compound & case & method & length of the new Al-O bond in the product [Å] & length of the new C-W bond in the product [Å] \\
\hline
monoclinic-phase WO$_{3}$(001) with no adsorbates & reaction AlMe3 → AlMe2* + Me* (dissociative adsorption), surface supercell of 1.08 nm² & r²SCAN+rVV10 & 1.95 & 2.24 \\